First-principles data

When N on O's site in amorphous In-Ga oxide (In:Ga = 1:5) (at an O site originally bonded to Ga at 1.91 Å, Ga at 2.06 Å, Ga at 2.07 Å, In at 2.33 Å) is calculated with HSE06 hybrid DFT (remark: a learned potential made the glass; not checked against measurements, and a related check on crystals missed; one site in one model), the (+1/-1) transition level above the valence band is 1.55 eV.